First-principles data

## L12 zirconium trialuminide (space group #221)
r2SCAN, from the optical spectrum results
Drude plasma frequency: 6.80 eV

## Pb2CdF6 (space group #164)
hybrid DFT (HSE06) results
calculated Eg (direct): 5.56 eV

## LiAs3O4Cl2 (space group P21)
hybrid DFT (HSE06) results
calculated electronic band gap: 3.69 eV

## melilite-type La2Be2GeO7
DFT (r2SCAN) results
volumetric mass density: 5.45 g/cm³
E_hull (compound itself excluded from the hull): -21 meV/atom
cohesive energy per atom: 6.37 eV/atom

## WB2O6 (space group #8)
at 0 K, r2SCAN results
maximum clamped Pockels coefficient r^S: 12.22 pm/V
max. n³r^S: 56.9 pm/V
constant-strain n³r normalised by the permittivity along the field for the most favourable direction: 11.60 pm/V

## LaAg5 (space group #216)
DFT (PBEsol) results
ω_log: 8.8 meV
electron–phonon coupling constant times mean square phonon energy: 29 meV²

## PtGa (space group #62)
isotropic Eliashberg theory in PBEsol results
superconducting transition temperature from isotropic Eliashberg theory: 0.2 K
experiment: PtGa (B20, P213): superconducting temperature 1.74 K

## Li2RhSb (space group #216)
DFT (r2SCAN) results
volumetric mass density: 6.56 g/cm³
E_hull (compound itself excluded from the hull): 80 meV/atom
cohesive energy per atom: 3.38 eV/atom
Fermi-level density of states: 0.44 per eV per atom

## ThTcSi (space group #129)
DFT (PBEsol) results
E_form: -0.64 eV/atom

## γ′-V2O5 (space group Pnma)
DFT (r2SCAN) results
volumetric mass density: 3.32 g/cm³
E_hull (compound itself excluded from the hull): 16 meV/atom
cohesive energy per atom: 5.82 eV/atom
experiment: V2O5 (Pmmn): cohesive energy 5.56 eV per atom; V2O5 (orthorhombic, Pmmn): density 3.35 g/cm³

## Sr2Mg2Hg (space group #71)
DFT (r2SCAN) results
width of the hyperbolic energy window: 0.00 eV
chroma √(a*² + b*²): 6
L* colour parameter: 83
CIE a*: 6
yellowness (b*): -1
minimum ħω_p over polarizations: 3.12 eV

## P3H12IBr2 (space group #167)
r2SCAN+rVV10 results
atomic volume: 16.6 A^3/atom